Simulation summary

With r²SCAN, we obtain for an O atom (bonded to 1 In, 1 Ga and 1 Zn at 1.85 to 2.19 Å) in amorphous In-Ga-Zn-O (In:Ga:Zn = 3:1:2) (sample 1, generated by quenching, no defect introduced) (remark: such values missed their lab check; a learned potential made the glass; the sign means little, as η is near 1) a C_Q(¹⁷O) of 4.73 MHz and a quadrupole asymmetry parameter η of 1.

Calculations on an O atom (bonded to 1 In and 2 Ga; 2.98 Å from the defect) at an O vacancy (charge 0; the missing O was bonded to 2 Ga and 1 Zn; nearest metals Ga at 1.4 Å, Ga at 1.6 Å, Zn at 2.2 Å, Ga at 3.3 Å and In at 3.3 Å) in InGaZnO4 (amorphous, low density, 5.24 g/cm³) with r²SCAN (remark: not checked against measurements; a learned potential made the glass; with the core hole its sign may differ) yield an O 1s binding energy shift without final-state effects, relative to the O average in the defect-free film of -0.24 eV and a defect-induced initial-state shift in the O 1s binding energy of the same atom of -0.20 eV.

With r2SCAN+rVV10, we obtain for polar orthorhombic (Pca21) ZrO2 with Sc on 6.25% of the cation sites, compensating vacancies on 1.56% of the O sites and uncompensated vacancies on 1.56% of the O sites (stress-free, one quasi-random Zr30Sc2O62 cell, lowest unconstrained path found for polarization reversal in 32 formula units) (remark: not checked against measurements; a path that begins at a vacancy wasn't tried) a transition-state energy for polarization switching, relative to the initial polar state of 34.7 meV per formula unit.

With transition-state theory on rev-vdW-DF2//r2SCAN+rVV10, we obtain for the reaction MoCp2H2 → MoH2(C5H5)* + C5H5* (MoCp2H2 = bis(cyclopentadienyl)dihydridomolybdenum) on clean (100) surface of TiN (lateral cell area 1.16 nm², under 10 Pa of gas) (remark: this method missed its lab check on sticking probabilities; a higher saddle may lie on the way; crowded by its periodic images; the adsorbed molecule has a nearly broken bond) an Arrhenius activation energy E_a with the adsorbed state as initial state, T = 250 °C of 0.13 eV, a lg(k/s⁻¹) for the reaction starting from the adsorbed state, 250 °C of 11.9 and a log10 of forward reaction events per site per second at 250 °C, disregarding the reverse reaction of 4.2.

Calculations on the etch step (*O)SiF3 + HCOOH(g) → *OH + SiF3(OCHO)(g) (HCOOH breaking the last Si-O back bond; once the site has reacted with 2 HF) on amorphous SiO2 with 4.1 OH per nm² (at the Si that starts bonded to F at 1.56, F at 1.57, F at 1.57 and O at 1.60 Å, whose 1.60 Å bond breaks, 1.45 nm² cell) with HSE06-D3(BJ)//r2SCAN+rVV10 with a ωB97M-V cluster correction (remark: r2SCAN+rVV10 missed its lab check on barriers; a better way to the gas may need less; a higher saddle may lie on the way; one patch of a glass that a learned potential made; one site of one small amorphous model; the saddle covers only a later part of the step; the surface is metastable, as it has a lower form) yield an overall reaction barrier, taken as the greatest climb from any state to a later one on the energy profile including desorption of 1.23 eV.

With ωB97M-V//ωB97X-D3(BJ), we obtain for the gas-phase dissociative ionization e⁻ + Ni(CO)2(NCMe) → Ni(CO)(NCMe) + CO⁺ + 2 e⁻ (NCMe: acetonitrile) (remark: not checked against measurements) a thermodynamic energy threshold E_thr at 0 K of 15.27 eV.

Calculations on the reaction NH2* + HexSH → C6H13S* + NH3 (HexSH = hexanethiol) on amorphous Si3N4 with 4.3 NH2 and 4.3 NH per nm² (1.16 nm² cell) with rev-vdW-DF2//r2SCAN+rVV10 (remark: not checked against measurements; its edge-sharing tetrahedra may be unusually reactive; one patch of a glass that a learned potential made; the gaseous product is hardly bound there; the slab has a lower form) yield a ΔE_r for forming the adsorbed products from the non-interacting reactants of -0.13 eV.

Calculations on an In atom (neighbours O at 2.09, 2.16, 2.17 and 2.17 Å; nearest metal Zn at 2.99 Å; 1.67 Å from the defect) with the most spin in its sphere at an O vacancy (charge +1; the missing O was bonded to 2 In and 2 Zn; nearest metals In at 1.7 Å, Zn at 2.2 Å, Zn at 2.5 Å, In at 2.6 Å and Zn at 2.9 Å) in amorphous In-Zn oxide (In:Zn = 1:2) with HSE06 on r2SCAN geometries (remark: a learned potential made the glass; it may ionize in a larger cell; this form is never the stable one in HSE06) yield a N_s↑ − N_s↓ in the atom's PAW sphere of 0.103 electrons, a p component of the local spin magnetization in the PAW sphere of 0.082 electrons and a d spin density integrated over the atom's PAW sphere of 0.010 electrons.

With ωB97M-V//ωB97X-D3(BJ), we obtain for gaseous CoF(OH) (name: fluoro(hydroxo)cobalt) (remark: not checked against measurements) a first adiabatic ionization energy of 10.24 eV, a vertical electron affinity of 1.49 eV, an electron affinity (adiabatic) of 1.61 eV and an anion vertical electron detachment energy (VEDE) of 1.81 eV.

With HSE06, we obtain for an O vacancy with added 2 H near the interface of amorphous Al2O3 on amorphous InGa3Zn2O8 (0.3 Å into the amorphous InGa3Zn2O8 from interface 1) (remark: one site in one model; the glass itself may hold the carrier; the passivant doesn't stay bonded at the defect; a nearby site is lower; a lower state of another sort isn't counted; includes a wider rearrangement of the stack; an unsure charge correction; its depth differs with its charge; this method missed its lab check) an E_t − E_v (+4/+2), a-InGa3Zn2O8 of 2.18 eV.

With LAK, we obtain for hexagonal YMgGa (space group P-62m, #189) (structure optimized with r2SCAN) a ρ₀λ product along a (constant mean free path approximation) of 159 ×10⁻¹⁶ Ω m², a resistivity–mean free path product for transport along c, constant-λ approximation of 53.1 ×10⁻¹⁶ Ω m² and a resistivity-mean free path product ρλ in the constant-λ approximation (from the orientationally averaged conductivity) of 95.5 ×10⁻¹⁶ Ω m².

Calculations on interstitial ruthenium in Si-I (charge -1, spin 1/2, about D2d symmetry, nucleus: Ru with 10 Si at 2.44 to 2.73 Å, part of the defect and with the most spin) with HSE06 yield a local spin population from Voronoi analysis of 0.686 electrons, a N_s↑ − N_s↓ in the atom's PAW sphere of 0.002 electrons and a d-projected spin magnetization within the atom's PAW sphere of 0.648 electrons.

With ωB97X-D3(BJ), we obtain for the gas-phase ligand exchange Cu(iPr-amd) + BH3 → CuH + BH2N(C(CH3)(NCH(CH3)2))(CH(CH3)2) (iPr-amd: N,N'-diisopropylacetamidinate) a Cu–N interatomic distance for the bond that reacts in the first reactant of 2.02 Å, a Mayer bond order of the reacting Cu-N bond in the first reactant of 0.97, a Hirshfeld charge of Cu in the first reactant of 0.36 e, a length of the reacting B–H bond in the second reactant of 1.20 Å, a MBO(B–H) for the reacting bond in the second reactant of 0.98 and a Hirshfeld charge at the B center of the second reactant of 0.18 e.

With r²SCAN, we obtain for c-Ge (Fd-3m) at a substitutional In doping level of 2.0×10²⁰ cm⁻³ (atomic fraction 0.463%) (neutral dopant in a -43m configuration, repeated periodically, cell clamped at the dopant-free r2SCAN lattice) (remark: not checked against measurements) a mean bond distance between the indium atom and its first neighbours of 2.561 Å, a magnitude of the In off-centring from the lattice site of 0.00 Å and an average bond length of the replaced host atom before doping of 2.458 Å.

With LDA on rescaled PBEsol geometries, we obtain for the solute element Ni at the (111)-oriented free surface of cubic Rh (space group Fm-3m, #225) (unreconstructed vicinal (332) surface, close-packed B-type steps (triangular microfacet), terrace width 12.3 Å, one Ni per 8.0 Å of step length, relative to Ni substituting for a surface Rh atom at the terrace center) (remark: not checked against measurements) a site energy of the solute embedded in the step edge in place of one rhodium atom of -0.18 eV, a relative energy of the solute on a first-layer Rh lattice site at the base of the step of 0.17 eV, an energy of the adatom site at the step, with the extra Rh atom at its bulk chemical potential of 0.22 eV and a site energy as a terrace adatom (extra Rh atom referenced to the bulk) of 1.12 eV.

With HISS, we obtain for an interstitial O2 molecule in amorphous In-Ga-Zn oxide (In:Ga:Zn = 2:1:1) (at a site beside a void where it rests at charge 0 as a triplet O2 molecule, with O bonded to In at 2.61 Å, and O bonded to Zn at 2.30 Å, Fermi level at the conduction band minimum, against O2 gas) (remark: a learned potential made the glass; not checked against measurements, and a related check on crystals missed; without dispersion; one site in one model; includes a lasting rearrangement of the glass) a formation energy of the defect in the -1 charge state of 0.09 eV and a formation energy of the defect in the -2 charge state of -0.94 eV.